Hf4Ti2C3P3 (C2/c, #15) | r²SCAN | Hf 5d projected DOS at the Fermi level (states/eV per Hf atom) 0.58 | Ti 3d projected DOS at the Fermi level (states/eV per Ti atom) 1.06 | C 2p projected DOS at the Fermi level (states/eV per C atom) 0.096 | P 3p projected DOS at the Fermi level (states/eV per P atom) 0.18
MgCrF5 (P212121) | r2SCAN+U | hole effective mass along [010] 18 m₀ | hole mass parallel to the c-axis 31 m₀ | effective mass of holes in the a direction 32 m₀
SrC (C2/m, #12) | r2SCAN+rVV10 | interband contribution to ε2 at 3 eV 1.4 | interband contribution to ε2 at 5 eV 2.1
Zr3Co2Ru (P4/mmm) | r²SCAN | Zr 4d projected DOS at the Fermi level (states/eV per Zr atom) 0.53 | Co 3d projected DOS at the Fermi level (states/eV per Co atom) 0.19 | Ru 4d projected DOS at the Fermi level (states/eV per Ru atom) 0.25
U(BH4)3 (Fm-3c, #226) | r²SCAN | magnetic moment on the uranium atom 2.40 μ_B
CaPt4Ge2 (P42/mnm, #136) | r²SCAN | bulk elastic modulus 167 GPa
Ca2CoFeO6 (P-1, #2) | r2SCAN+U | electric field gradient (EFG) Vzz at calcium nuclei -2.21 ×10²¹ V/m² | calcium electric field gradient (EFG) asymmetry parameter 0.48 | size of the Ca NMR quadrupolar coupling CQ 2.18 MHz | highest NQR transition frequency for Ca 0.456 MHz | electric field gradient (EFG) Vzz at cobalt nuclei 13.5 ×10²¹ V/m² | cobalt electric field gradient (EFG) asymmetry parameter 0.05
CaZnSbH (P3m1, #156) | HSE | calculated smallest direct gap 2.52 eV | calculated Eg (with SOC) 1.32 eV | calculated direct gap Eg,dir with spin-orbit coupling included 2.27 eV
MnTi4N5 (I4/mmm, #139) | r²SCAN | average volume per atom 9 Å³/atom
Sc8Ge3PTe4 (R-3m, #166) | r²SCAN | plasma frequency 2.69 eV | rms electron group velocity at EF 5.57 ×10⁵ m/s | product of electrical resistivity ρ and carrier mean free path λ 38.2 ×10⁻¹⁶ Ω m² | ħω_p,min 2.41 eV | maximum plasma energy ħω_p 2.82 eV | ρ0λ along the best axis 35.5 ×10⁻¹⁶ Ω m²
SrCaNI (R3m) | r2SCAN+rVV10 | nearest-neighbour Ca–N distance 2.53 angstrom | nearest-neighbour Sr–N distance 2.61 angstrom | nearest-neighbour Ca–I distance 3.28 angstrom
Rb2SrNiF6 (Fm-3m, #225) | r2SCAN+U | energy separation to the next valence band of the same spin 0.00 eV
Sn4GeS5 (I4, #79) | r2SCAN shifted to the HSE06 gap | long-wavelength index of refraction 4.69 | optical dielectric constant 22.0 | refractive index at a wavelength of 589 nm 4.81 | double refraction at long wavelengths 0.505 | birefringence value (Δn) at λ = 589 nm 0.469 | threshold energy for direct absorption of 1 per micrometer 0.73 eV
InCrBr3 (P21/c) | r2SCAN+U+rVV10 | shear modulus G 10.2 GPa | tensile modulus 26.0 GPa | Poisson's ratio σ 0.28 | density 4.77 g/cm3 | bulk modulus (K) 19.1 GPa | universal anisotropy index A^U 0.87
Sr3Ni4P4 (Immm, #71) | r²SCAN | plasma frequency 3.14 eV | rms electron group velocity at EF 3.39 ×10⁵ m/s | product of electrical resistivity ρ and carrier mean free path λ 17.9 ×10⁻¹⁶ Ω m² | ħω_p,min 2.44 eV | maximum plasma energy ħω_p 3.79 eV | ρ0λ along the best axis 13.4 ×10⁻¹⁶ Ω m²
La2Au3In (Fmmm, #69) | r²SCAN | nearest-neighbour Au–In distance 2.75 angstrom | nearest-neighbour La–Au distance 3.32 angstrom
Nb2FePt9 (P4/mmm, #123) | r²SCAN | Nb 4d projected DOS at the Fermi level (states/eV per Nb atom) 0.41 | Fe 3d projected DOS at the Fermi level (states/eV per Fe atom) 0.64 | Pt 5d projected DOS at the Fermi level (states/eV per Pt atom) 0.17
Zr2CoCuSn2 (P3m1, #156) | r²SCAN | average Bader volume of Zr 15.4 Å3 | average Bader volume of Co 16.8 Å3 | average Bader volume of Cu 16.5 Å3 | average Bader volume of Sn 24.0 Å3
defect wurtzite C2HN3 | r²SCAN | C 2p PDOS per atom integrated over occupied states 1.8 | centroid of the occupied C 2p PDOS (E_VBM = 0) -8.08 eV | H 1s PDOS per atom integrated over occupied states 0.5 | centroid of the occupied H 1s PDOS (E_VBM = 0) -7.24 eV | N 2p PDOS per atom integrated over occupied states 3.6 | centroid of the occupied N 2p PDOS (E_VBM = 0) -4.68 eV
EuFeOSe (P4/nmm), 151Eu Mössbauer spectrum | r²SCAN | δIS (Eu, rel. to EuF3) -2.5 mm/s
TlMn2In2Cl7 (C2/m, #12) | r2SCAN+U+rVV10 | average volume per atom 27 Å³/atom
Sn4SBr6 (C2/m, #12) | r2SCAN+rVV10 | average Bader volume of Sn 23.9 Å3 | average Bader volume of S 25.2 Å3 | average Bader volume of Br 35.4 Å3
Y6Mg5Sn (Cmmm) | r²SCAN | average volume per atom 27 Å³/atom
C12H9Cl2N3O4 (P-1, #2) | r2SCAN+rVV10 shifted to the HSE06 gap | threshold energy for direct absorption of 1 per micrometer 4.00 eV | calculated absorption edge offset above Eg 0.00 eV | threshold energy for direct absorption of 10 per micrometer 4.34 eV | optical absorption coefficient for vertical transitions at a wavelength of 589 nm 0.00 per μm | theoretical maximum power conversion efficiency of a 0.5 μm thick solar cell from direct absorption 0.0 %